Simulation summary

LDA run on tetragonal In1 Li1 O2 in P4_12_12, no. 92 finished: me* = 0.33 m_e